formula; space group; functional; result; observed
RbAgScCl6; C2; r²SCAN+rVV10 shifted to the HSE06 gap; "refractive index at long wavelengths 1.85; electronic permittivity 3.43; refractive index at 589 nm 1.98; birefringence at long wavelengths 0.261; birefringence at 589 nm 0.632; onset of direct absorption at 1 per μm 1.82 eV"; -
magnesium bromide MgBr6; P-1; r²SCAN+rVV10 shifted to the HSE06 gap; "refractive index at long wavelengths 2.30; electronic permittivity 5.31; refractive index at 589 nm 2.59; birefringence at long wavelengths 1.421; birefringence at 589 nm 1.972; onset of direct absorption at 1 per μm 2.63 eV"; -
SnIn2TeO8; Cmmm; r²SCAN shifted to the HSE06 gap; "refractive index at long wavelengths 1.96; electronic permittivity 3.83; refractive index at 589 nm 2.01; birefringence at long wavelengths 0.099; birefringence at 589 nm 0.091; onset of direct absorption at 1 per μm 3.17 eV"; -
CdCu2SiSe4; I-42m; r²SCAN shifted to the HSE06 gap; "refractive index at long wavelengths 2.74; electronic permittivity 7.51; refractive index at 589 nm 3.00; birefringence at long wavelengths 0.048; birefringence at 589 nm 0.076; onset of direct absorption at 1 per μm 1.55 eV"; -
cesium calcium bromide Cs2Ca3Br8; C2/m; r²SCAN+rVV10 shifted to the HSE06 gap; "refractive index at long wavelengths 1.66; electronic permittivity 2.76; refractive index at 589 nm 1.69; birefringence at long wavelengths 0.006; birefringence at 589 nm 0.006; Abbe number 36"; -
potassium lithium palladium fluoride K3Li2PdF9; P-3m1; r²SCAN shifted to the HSE06 gap; "refractive index at long wavelengths 1.58; electronic permittivity 2.49; refractive index at 589 nm 1.61; birefringence at long wavelengths 0.026; birefringence at 589 nm 0.035; Abbe number 25"; -
calcium manganese nitride Ca2MnN3; P-1; r²SCAN shifted to the HSE06 gap; "refractive index at long wavelengths 2.72; electronic permittivity 7.41; refractive index at 589 nm 3.18; birefringence at long wavelengths 0.534; birefringence at 589 nm 0.797; onset of direct absorption at 1 per μm 1.69 eV"; -
La3SnO6; R-3; r²SCAN shifted to the HSE06 gap; "refractive index at long wavelengths 2.04; electronic permittivity 4.18; refractive index at 589 nm 2.11; birefringence at long wavelengths 0.011; birefringence at 589 nm 0.003; Abbe number 20"; -
copper scandium selenide CuScSe2; C2/m; r²SCAN shifted to the HSE06 gap; "refractive index at long wavelengths 3.07; electronic permittivity 9.41; refractive index at 589 nm 3.76; birefringence at long wavelengths 0.076; birefringence at 589 nm 0.351; onset of direct absorption at 1 per μm 1.51 eV"; -
silver hexafluorotantalate; R-3; r²SCAN shifted to the HSE06 gap; "refractive index at long wavelengths 1.54; electronic permittivity 2.36; refractive index at 589 nm 1.55; birefringence at long wavelengths 0.019; birefringence at 589 nm 0.021; Abbe number 49"; -
sodium plutonium oxide Na4PuO4; C2/m; r²SCAN shifted to the HSE06 gap; "refractive index at long wavelengths 1.78; electronic permittivity 3.16; refractive index at 589 nm 1.84; birefringence at long wavelengths 0.157; birefringence at 589 nm 0.209; onset of direct absorption at 1 per μm 2.65 eV"; -
C11H8O3; P-1; r²SCAN+rVV10 shifted to the HSE06 gap; "refractive index at long wavelengths 1.85; electronic permittivity 3.42; refractive index at 589 nm 1.92; birefringence at long wavelengths 0.496; birefringence at 589 nm 0.578; Abbe number 16"; -
beta-lanthanum scandium borate; -; r²SCAN shifted to the HSE06 gap; "refractive index at long wavelengths 1.79; electronic permittivity 3.21; refractive index at 589 nm 1.81; birefringence at long wavelengths 0.060; birefringence at 589 nm 0.063; Abbe number 55"; LaSc3(BO3)4 (phase not stated): refractive index 1.8272 (single crystal, at 1000 nm, along y)
C4H9N; P2_1/c; r²SCAN+rVV10 shifted to the HSE06 gap; "refractive index at long wavelengths 1.59; electronic permittivity 2.53; refractive index at 589 nm 1.60; birefringence at long wavelengths 0.009; birefringence at 589 nm 0.010; Abbe number 67"; -
yttrium bismuth oxide Y3BiO6; Cmc2_1; r²SCAN shifted to the HSE06 gap + spin-orbit coupling; "refractive index at long wavelengths 2.19; electronic permittivity 4.81; refractive index at 589 nm 2.33; birefringence at long wavelengths 0.105; birefringence at 589 nm 0.108; onset of direct absorption at 1 per μm 2.43 eV"; -
SrTlTeBr; R3m; r²SCAN+rVV10 shifted to the HSE06 gap; "refractive index at long wavelengths 2.34; electronic permittivity 5.45; refractive index at 589 nm 2.52; birefringence at long wavelengths 0.024; birefringence at 589 nm 0.042; onset of direct absorption at 1 per μm 2.96 eV"; -
wurtz-stannite MnCu2SiSe4; -; r²SCAN shifted to the HSE06 gap; "refractive index at long wavelengths 2.67; electronic permittivity 7.14; refractive index at 589 nm 3.00; birefringence at long wavelengths 0.085; birefringence at 589 nm 0.079; onset of direct absorption at 1 per μm 2.22 eV"; -
C4H16Cd2O15S; C2/c; r²SCAN+rVV10 shifted to the HSE06 gap; "refractive index at long wavelengths 1.56; electronic permittivity 2.44; refractive index at 589 nm 1.57; birefringence at long wavelengths 0.101; birefringence at 589 nm 0.105; Abbe number 68"; -
Na2Pb2C3O9; Amm2; r²SCAN shifted to the HSE06 gap; "refractive index at long wavelengths 1.76; electronic permittivity 3.11; refractive index at 589 nm 1.80; birefringence at long wavelengths 0.087; birefringence at 589 nm 0.098; Abbe number 33"; -
RbLiMgBr4; P21/m; r²SCAN+rVV10 shifted to the HSE06 gap; "refractive index at long wavelengths 1.70; electronic permittivity 2.88; refractive index at 589 nm 1.73; birefringence at long wavelengths 0.019; birefringence at 589 nm 0.020; Abbe number 37"; -
Cu2CeLaO2Se2; P4mm; r²SCAN shifted to the HSE06 gap; "refractive index at long wavelengths 2.41; electronic permittivity 5.81; refractive index at 589 nm 2.51; birefringence at long wavelengths 0.081; birefringence at 589 nm 0.098; onset of direct absorption at 1 per μm 2.97 eV"; -
thallium barium manganese fluoride Tl3BaMn2F9; P-3m1; r²SCAN+U shifted to the HSE06 gap; "refractive index at long wavelengths 1.70; electronic permittivity 2.90; refractive index at 589 nm 1.73; birefringence at long wavelengths 0.006; birefringence at 589 nm 0.006; Abbe number 36"; -
Cs2FeCr(CN)6; Fm-3m; r²SCAN shifted to the HSE06 gap; "refractive index at long wavelengths 2.01; electronic permittivity 4.03; refractive index at 589 nm 1.68; onset of direct absorption at 1 per μm 1.86 eV; theoretical onset above band gap 0.10 eV; onset of direct absorption at 10 per μm 1.87 eV"; -
cesium niobium bromide CsNb4Br11; Pmma; r²SCAN+rVV10 shifted to the HSE06 gap; "refractive index at long wavelengths 2.60; electronic permittivity 6.75; refractive index at 589 nm 2.45; birefringence at long wavelengths 0.500; birefringence at 589 nm 0.549; onset of direct absorption at 1 per μm 1.28 eV"; -